Computed values

At the r2SCAN+rVV10 level, the RuO2/o-Hf0.5Zr0.5O2/RuO2 stack in short circuit ((001)-oriented Pca2_1 film, O-terminated (100) electrodes) (8 cation planes thick, ordered alloy, rutile RuO2 strained to fit the film, abrupt single-domain model, polarization counted from cubic fluorite, with 1/2 H added for each outermost cation at its top interface, at the bottom electrode) (remark: this method missed its lab check; an electrode reconstructed; sensitive to spin; includes any change in the interface's bonding) shows a change in electron Schottky barrier height on polarization reversal (P away from minus toward the electrode) of 1.61 eV and an effective screening length of the electrodes of 0.192 angstrom.
According to TASK on r2SCAN+rVV10 geometries, the short-circuited Re(0001)/Pca2_1-Hf0.5Zr0.5O2(111)/Re(0001) heterostructure (6 cation planes thick, ordered alloy, hcp Re strained to fit the film, abrupt single-domain model, polarization counted from cubic fluorite) (remark: the same calculation in r2SCAN+rVV10 missed its lab check; includes any change in the interface's bonding) has a change in electron Schottky barrier height on polarization reversal (P away from minus toward the electrode) of -0.14 eV.
At the r2SCAN+rVV10 level, the short-circuited W(110)/Pca2_1-Hf0.5Zr0.5O2(001)/W(110) heterostructure (8 cation planes thick, ordered alloy, bcc W strained to fit the film, abrupt single-domain model, polarization counted from cubic fluorite, with 1/2 N added for each outermost cation at its top interface, at the bottom electrode) (remark: this method missed its lab check; includes any change in the interface's bonding) shows a change in electron Schottky barrier height on polarization reversal (P away from minus toward the electrode) of -0.50 eV and an effective screening length of the electrodes of -0.038 angstrom.
According to PBEsol with a finer k-mesh on r2SCAN+rVV10 geometries, the TiN/o-Hf0.5Zr0.5O2/TiN stack in short circuit ((001)-oriented Pca2_1 film, Ti-terminated (111) electrodes) (8 cation planes thick, ordered alloy, rock-salt TiN strained to fit the film, abrupt single-domain model, polarization counted from cubic fluorite, with W in place of all the outermost cations and 1 O added for each outermost cation at its top interface, at the top electrode) (remark: the same calculation in r2SCAN+rVV10 missed its lab check; sensitive to spin; includes any change in the interface's bonding) has a change in electron Schottky barrier height on polarization reversal (P away from minus toward the electrode) of -0.09 eV.